| crystal | symmetry | method | result |
|---|---|---|---|
| Lu2SiCl2 | R-3m | r²SCAN+rVV10 | density 6.11 g/cm³; energy above competing phases 28 meV/atom; cohesive energy 5.08 eV/atom |
| KAuI3 | C2/m, monoclinic | an independent-particle absorption spectrum (r²SCAN+rVV10, shifted to HSE06's gap) | computed height of the onset of absorption above the band gap 0.02 eV |